crystal & symmetry & functional & spin-spiral energy gain over the lowest collinear state [meV per magnetic atom] & spin-spiral rotation angle per unit length [° per nm] & spin-spiral turn angle between the closest neighbors that turn, measured from collinear alignment [deg] \\
\hline
Ti2V2O7 & P-1 & r2SCAN+U & 0.0 & 0 & 0.00 \\